PET-MAD-S 1.6 (machine-learned potential) predicts that BaSrIrGa in R3m, #160 has a ΔHf of -0.53 eV per atom. HSE06 hybrid DFT gives SrCaSSe in R3m a calculated Eg (direct) of 3.869 eV.